We ran HSE06 on a magnesium substitutional on boron neighboring a hydrogen interstitial in c-BN (charge -1, spin 1/2, about C3v symmetry, nucleus: B with 4 N at 1.51 to 1.61 Å and 1 H at 1.61 Å, 1.61 Å from the atom with the most spin, mean of 3 alike) (remark: this charge is never the stable one) and found that its C_Q(¹¹B) is -0.68 MHz, its η_EFG is 0.73, its atomic spin population (Voronoi partitioning) is 0.002 electrons and its p-orbital spin population in the atom's PAW sphere is -0.007 electrons.